Calculated properties

TPSS gives β-GaInO3(100) surface (film 12.7 angstroms in thickness) an E_vac − E_VBM of 6.69 eV.